crystal, space group, case, functional, remark, result
MgTiAg4, Cmmm, +0.75% strain applied along the [100] axis, DFT (PBEsol), -, theoretical Eg 0.00 eV
Au2SnSb, Fd-3m, -, DFT (LDA), doubtful: it includes the strain energy of another functional's geometry, E_form 0.05 eV atom⁻¹
LaAu2CuGa2, P-3m1, on the lattice of LaAu2AgGa2, DFT (LDA), -, electronic density of states near the Fermi level (within about 0.2 eV) 0.590 states/eV per atom
Zr3Ni4Zn2, C2/m, -, DFT (r2SCAN), -, Zr-site bond distance averaged over the first neighbor shell 2.870 Å
NiPdSi, P4/nmm, -, DFT (PBEsol), -, wavenumber of the lowest-lying optical phonon at the Brillouin zone centre (negative if imaginary) 129.8 cm⁻¹; reflectance at 589 nm 51.85 %; real part of the complex refractive index at 589 nm 2.833; extinction coefficient κ (λ = 589 nm) 2.974; real part of the complex refractive index at 193 nm 1.676; extinction coefficient κ (λ = 193 nm) 1.935
TiW3Si2C6, P3m1, -, DFT (PBEsol), "doubtful: the average over energy may be far from the value at the Fermi level itself, and can even change the other way", electronic density of states near the Fermi level (within about 0.4 eV) 0.378 states/eV per atom
Sc5RuPd4, P4/mmm, -, DFT (PBEsol), -, elastic tensor component C33 188.6 GPa; elastic tensor component C44 51.53 GPa; Poisson's ratio (Voigt–Reuss–Hill average) 0.330; longitudinal sound velocity vl (polycrystalline) 5.201 km s⁻¹; isotropic aggregate VS 2.622 km s⁻¹; ΘD (elastic) 339.9 K
ordered CsPbI0.75Cl2.25, Pm, "+3% equibiaxial strain in (100), other strain components zero", DFT (r2SCAN), -, electron band mass 0.90 m0
Ti6AlSn, Pmm2, -, vdW-DF-C09, doubtful: it includes the strain energy of another functional's geometry, E_form -0.28 eV atom⁻¹
Bi2Ge3O9, P63/m, (11-20) plane strained biaxially by -1.2%, rev-vdW-DF2, -, electron band mass 1.04 m0
TiNi4Zn2Ge, P4/mmm, -, AM05, -, E_form -0.35 eV atom⁻¹
xenotime-type scandium phosphate, -, +1.6% strain applied along the [100] axis, MACE-MPA-0 (machine-learned potential), -, strain energy per atom 1.564 meV per atom; uniaxial tensile stress (negative in compression) 2.776 GPa